compound  space group  system  theory  remark  total magnetic moment per atom [Bohr magnetons per atom]
BaTi2AlO6  Cm  -  TM  -  0.10
Nb2FeNi9  P4/mmm  -  r²SCAN  -  0.40
HfZrVS₆ (hafnium zirconium vanadium sulfide)  P3m1, no. 156  -  r²SCAN+rVV10  -  0.11
Sr₂NiTaO₆ (strontium nickel tantalum oxide)  Fm3̄m, no. 225  -  r²SCAN  -  0.10
Nb-Ta-Co-Ir compound NbTaCo₃Ir  R3m, no. 160  -  HSE12  doubtful: it relaxed to a cell whose proportions differ from the given one's by over 8%  0.80
Au₄MnS₄ (gold manganese sulfide)  I4̄2m, no. 121  -  HSE  -  0.43
yttrium ruthenate pyrochlore  -  -  r²SCAN  -  0.36
FeWO4Cl  Pmmn  spins up-down-up-down  rMS-RPBEl  -  0.00
VSn₄Se₁₀ (vanadium tin selenide)  P3̄m1, no. 164  -  DFT-LDA  -  0.08
VBSbO  P4/nmm  on the lattice of VBAsO  MS2  -  0.58
cubic SrVO₃  Pm3̄m, no. 221  shear strain of +2.25% between the [110] and [001] directions  rMS-RPBEl  -  0.20
FeGaO₄ (iron gallium oxide)  I4₁md, no. 109  (001) in-plane biaxial strain of +0.8%  GGA-PBEsol  -  0.00
B2 MnRh  -  120° spiral magnetic order  HSE  -  0.00
BaGd2S3  C2/m  -  HSE  -  0.00
Ag₂RuBr₆ (silver ruthenium bromide)  R3̄, no. 148  -  HSE  -  0.22
Re₃Se₂Te₄  P6̄m2, no. 187  -  HISS  -  0.23
Zr2CoAu3  P4mm  -  r²SCAN  -  0.12
MnPtNi₂N (manganese platinum nickel nitride)  P4/mmm, no. 123  moments aligned in the same direction  GGA-PBEsol  -  0.77
SmIr3B  Pm-3m  +1.5% biaxial strain in the (001) plane, other dimensions held  GGA-PBEsol  -  1.01
α-Sr₂CrO₄  I4/mmm, no. 139  -  DFT-LDA  -  0.27
HfCr₃N₂ (hafnium chromium nitride)  P4mm, no. 99  -  rSCAN  doubtful  0.46
Li₂CrBr₄ (lithium chromium bromide)  C2/m, no. 12  (010)-plane biaxial strain: +1.6%, cell clamped out of plane  r²SCAN  -  0.00
CaCoPdGe₂ (calcium cobalt palladium germanide)  I4̄m2, no. 119  -  HSE  -  0.34
CrBi₄Te₇ (chromium bismuth telluride)  C2/m, no. 12  -  r²SCAN  -  0.33
SrNi2O6  P-31m  on the lattice of SrPt2O6  r²SCAN  -  0.22
L12 TiCo₃  Pm3̄m, no. 221  uniaxial [111] strain of -0.75%  PBEsol+SOC  -  0.13
Ge2MnSe4  C2/m  spins up-up-down  GGA-PBEsol  -  0.12
UNI  P4/nmm, no. 129  -  r²SCAN+D3(BJ)  -  0.67
FeCu3Ni3  R3m  -  r²SCAN  -  0.65
Mn-Co compound MnCo  Cmmm, no. 65  -  rev-vdW-DF2  not the ground state  0.13
manganese hexafluorozirconate  R3̄, no. 148  -  mBEEF  -  0.62
Li₂MnCl₄ (lithium manganese chloride)  I4̄2m, no. 121  120° spiral magnetic order  HSE  -  0.00